Q: What does vdW-DF-C09 give for hcp In (P63/mmc)?
A: The electronic density of states near the Fermi level (within about 0.2 eV) is 0.472 states/eV per atom and the Fermi-surface average of v_F is 13.12 10⁵ m/s.

Q: What does DFT (LDA) give for L21 MnNi2Al?
A: The electronic density of states near the Fermi level (within about 0.2 eV) is 0.710 states/eV per atom, the Fermi-surface average of v_F is 3.860 10⁵ m/s, the spin polarisation near the Fermi level is -32.61 % and the largest on-site spin moment is 3.056 μ_B.

Q: What does rVV10 give for PdGeSe4 (P2/m, #10)?
A: The electronic density of states near the Fermi level (within about 0.2 eV) is 0.322 states/eV per atom.

Q: What does DFT (PBEsol) give for TaGeSb (P4/nmm, #129)?
A: The electronic density of states near the Fermi level (within about 0.2 eV) is 0.298 states/eV per atom, the G_H is 89.15 GPa, the E_Hill is 220.8 GPa, the stiffness matrix element C11 is 222.0 GPa, the stiffness matrix element C12 is 100.7 GPa and the stiffness matrix element C13 is 83.56 GPa.

Q: What does BEEF-vdW give for Ti4TaV3Mn2 (Amm2, #38) (uniaxially strained by +3% along [100], zero transverse strain)?
A: The electronic density of states near the Fermi level (within about 0.2 eV) is 1.550 states/eV per atom, the energy relative to the unstrained structure is 8.734 meV per atom and the uniaxial stress (tension positive) is 6.584 GPa.

Q: What does DFT (LDA) give for TiCuAl6 (P4/mmm, #123)?
A: The electronic density of states near the Fermi level (within about 0.2 eV) is 0.546 states/eV per atom.

Task: estimate the r2SCAN+rVV10 result for NiAg4Sn (C2/m).
Answer: electronic density of states near the Fermi level (within about 0.2 eV) 0.366 states/eV per atom

Task: estimate the DFT (r2SCAN) result for HfCoZn (Cmcm, #63) (+1.5% uniaxial strain parallel to [100]).
Answer: electronic density of states near the Fermi level (within about 0.2 eV) 0.494 states/eV per atom, energy relative to the unstrained structure 1.574 meV per atom and uniaxial stress (tension positive) 2.400 GPa

Q: What does DFT (r2SCAN) give for Pt7Ni (Fm-3m, #225) (biaxial ε_∥ = +1%, (001) plane)?
A: The electronic density of states near the Fermi level (within about 0.2 eV) is 1.381 states/eV per atom, the spin polarisation near the Fermi level is -32.69 %, the largest on-site spin moment is 1.143 μ_B, the energy relative to the unstrained structure is 2.463 meV per atom and the average in-plane normal stress (+ tensile, − compressive) is 2.590 GPa.

Task: estimate the DFT (r2SCAN) result for Zr2Ag3 (P4/nmm, #129).
Answer: electronic density of states near the Fermi level (within about 0.2 eV) 0.600 states/eV per atom

Q: What does LAK give for CuNiP (F-43m, #216)?
A: The electronic density of states near the Fermi level (within about 0.2 eV) is 0.589 states/eV per atom and the Fermi-surface average of v_F is 6.359 10⁵ m/s.

Task: estimate the DFT (PBEsol) result for BaAuSn (Imm2).
Answer: electronic density of states near the Fermi level (within about 0.2 eV) 0.389 states/eV per atom, G_H 26.33 GPa, E_Hill 67.18 GPa, direction-averaged ω_p 2.364 eV, (ρλ)_avg over directions 41.81 10⁻¹⁶ Ω m² and Poisson's ratio (Hill) 0.276

Task: estimate the MS-B86bl result for RuCuZn (P4/nmm, #129).
Answer: electronic density of states near the Fermi level (within about 0.2 eV) 0.457 states/eV per atom

Q: What does rev-vdW-DF2 give for ordered SrRu2GeAs0.5P0.5 (Amm2, #38) (biaxial ε_∥ = -1%, (100) plane)?
A: The electronic density of states near the Fermi level (within about 0.2 eV) is 0.448 states/eV per atom.

Q: What does DFT (r2SCAN) give for V4GaGeC2 (P-6m2)?
A: The electronic density of states near the Fermi level (within about 0.2 eV) is 0.503 states/eV per atom.

Q: What does hybrid DFT (HSE06) give for TiPd5Si4 (P4/mmm, #123) (fixed TiRu5Si4 cell)?
A: The electronic density of states near the Fermi level (within about 0.2 eV) is 0.308 states/eV per atom, the spin polarisation near the Fermi level is -1.19 % and the largest on-site spin moment is 0.768 μ_B.

Q: What does vdW-DF3-opt2 give for HfZrNiSi3 (Amm2, #38) (fixed HfTiNiSi3 cell)?
A: The electronic density of states near the Fermi level (within about 0.2 eV) is 0.554 states/eV per atom.

Task: estimate the hybrid DFT (HSE06) result for Au4CuIn (P3m1).
Answer: electronic density of states near the Fermi level (within about 0.2 eV) 0.224 states/eV per atom

Task: estimate the DFT (LDA) result for AgGeSb (F-43m, #216).
Answer: electronic density of states near the Fermi level (within about 0.2 eV) 0.243 states/eV per atom and Fermi-surface average of v_F 6.410 10⁵ m/s

Task: estimate the MS1 result for LuTiAl6 (P-6m2, #187).
Answer: electronic density of states near the Fermi level (within about 0.2 eV) 0.421 states/eV per atom

Task: estimate the DFT (r2SCAN) result for PdV (Pm-3m, #221).
Answer: electronic density of states near the Fermi level (within about 0.2 eV) 1.135 states/eV per atom and largest on-site spin moment 2.222 μ_B

Q: What does GAM give for CuAuSn (R-3m, #166)?
A: The electronic density of states near the Fermi level (within about 0.2 eV) is 0.384 states/eV per atom.

Q: What does DFT (PBEsol) give for Nb4Ti3Mo2 (P-3m1, #164) (fixed Nb4W3Mo2 cell)?
A: The electronic density of states near the Fermi level (within about 0.2 eV) is 1.445 states/eV per atom.

Q: What does optB88-vdW give for TaSi4GeC4 (Cm, #8)?
A: The electronic density of states near the Fermi level (within about 0.2 eV) is 0.282 states/eV per atom.